Simulation summary

Tc2PbO6 (R-3m, No. 166); r²SCAN; plasma energy ħω_p 2.88 eV; root mean square (RMS) electron velocity on the Fermi surface 4.75 ×10⁵ m/s; ρ·λ 29.0 ×10⁻¹⁶ Ω m²; lowest plasma frequency ωp 0.74 eV; plasma frequency along the direction where it is highest 4.87 eV; product of resistivity and electron mean free path along the most favourable axis 10.4 ×10⁻¹⁶ Ω m²
InAg2PtBa8 (P2/m, No. 10); r²SCAN; plasma energy ħω_p 1.73 eV; root mean square (RMS) electron velocity on the Fermi surface 2.51 ×10⁵ m/s; ρ·λ 44.1 ×10⁻¹⁶ Ω m²; lowest plasma frequency ωp 1.63 eV; plasma frequency along the direction where it is highest 1.86 eV; product of resistivity and electron mean free path along the most favourable axis 39.5 ×10⁻¹⁶ Ω m²
CePt2Si2 (P4/nmm); r²SCAN; plasma energy ħω_p 3.48 eV; root mean square (RMS) electron velocity on the Fermi surface 3.74 ×10⁵ m/s; ρ·λ 17.2 ×10⁻¹⁶ Ω m²; lowest plasma frequency ωp 2.42 eV; plasma frequency along the direction where it is highest 3.90 eV; product of resistivity and electron mean free path along the most favourable axis 14.4 ×10⁻¹⁶ Ω m²
W5V6Nb (Immm, No. 71); r²SCAN; plasma energy ħω_p 6.74 eV; root mean square (RMS) electron velocity on the Fermi surface 5.01 ×10⁵ m/s; ρ·λ 6.08 ×10⁻¹⁶ Ω m²; lowest plasma frequency ωp 6.36 eV; plasma frequency along the direction where it is highest 7.43 eV; product of resistivity and electron mean free path along the most favourable axis 5.11 ×10⁻¹⁶ Ω m²
Nb4V3Mo4 (C2/m); r²SCAN; plasma energy ħω_p 5.76 eV; root mean square (RMS) electron velocity on the Fermi surface 4.68 ×10⁵ m/s; ρ·λ 7.60 ×10⁻¹⁶ Ω m²; lowest plasma frequency ωp 5.29 eV; plasma frequency along the direction where it is highest 6.43 eV; product of resistivity and electron mean free path along the most favourable axis 6.31 ×10⁻¹⁶ Ω m²
PdCa2Si2 (C2/m, No. 12); r²SCAN; plasma energy ħω_p 3.36 eV; root mean square (RMS) electron velocity on the Fermi surface 4.78 ×10⁵ m/s; ρ·λ 22.2 ×10⁻¹⁶ Ω m²; lowest plasma frequency ωp 2.12 eV; plasma frequency along the direction where it is highest 3.98 eV; product of resistivity and electron mean free path along the most favourable axis 16.0 ×10⁻¹⁶ Ω m²
Hf2Si (Pnma); r²SCAN; plasma energy ħω_p 3.19 eV; root mean square (RMS) electron velocity on the Fermi surface 3.05 ×10⁵ m/s; ρ·λ 15.6 ×10⁻¹⁶ Ω m²; lowest plasma frequency ωp 3.00 eV; plasma frequency along the direction where it is highest 3.51 eV; product of resistivity and electron mean free path along the most favourable axis 12.9 ×10⁻¹⁶ Ω m²
PtPd2Ni (P4/mmm, No. 123); r²SCAN; plasma energy ħω_p 6.55 eV; root mean square (RMS) electron velocity on the Fermi surface 4.08 ×10⁵ m/s; ρ·λ 5.95 ×10⁻¹⁶ Ω m²; lowest plasma frequency ωp 6.39 eV; plasma frequency along the direction where it is highest 6.87 eV; product of resistivity and electron mean free path along the most favourable axis 5.46 ×10⁻¹⁶ Ω m²